Crystal; Space group; System; Theory; Remark; Result
Ba2CuO2I; Pmmn; -; r2SCAN meta-GGA; -; net magnetic moment μ 0.0 Bohr magnetons per atom
Li2PbF6; P-31m; -; r2SCAN+rVV10; -; formation enthalpy -2.7 eV/atom
ThOsGe2; Immm; (001) surface; r2SCAN meta-GGA; -; ΔE_ads of undissociated CH4 at the r²SCAN level -0.15 eV
RbGaH2; Pnma; -; HSE06 hybrid DFT; -; calculated minimum direct energy gap 2.19 eV
anion-first GaInAs2/Ga3InAs4 interface with Zn–S pairs and Ga3InAs4 under −1% strain; -; -; DFT (PBEsol); -; absolute barrier strain 2.80 %
Mg2TiTa3O12; Cmm2; -; r2SCAN meta-GGA; -; formation enthalpy -3.0 eV/atom
Pb(OH)2; P21/m; -; r2SCAN+rVV10; -; cell volume per atom 12 Å³/atom
Pb2ZnF6; Cmce; element: F, temperature: 800, vacancies: 0; PET-MAD corrected by r2SCAN, by classical dynamics; an upper limit; "log₁₀ D*_F (800 K, perfect crystal, MD with DFT-corrected potential, value or upper limit) -7.29 cm²/s; log F-ion conductivity (or upper bound) of the defect-free crystal at 800 K -2.04 log₁₀ of S/cm"
Hg3PCl3; P-3m1; -; r2SCAN+rVV10; -; net magnetic moment μ 0.0 Bohr magnetons per atom
NbAu2; P6/mmm; (11-22) surface plane; r2SCAN meta-GGA; -; vacuum work function 4.7 eV
ZnS with 15% ZnSe, doped with 10^17 cm⁻³ Na, grown at 1000 °C with anion share 1 and 10^−1 bar of hydrogen, annealed at 500 °C; -; -; r2SCAN; "hydrogen from H2 or its compound with the anion, whichever gives it the lower chemical potential; in holes, at the solubility limit"; common logarithm of the doping limit per cubic centimetre 17.77
CsFeF4; P4/mmm; -; r2SCAN meta-GGA; -; cell volume per atom 17 Å³/atom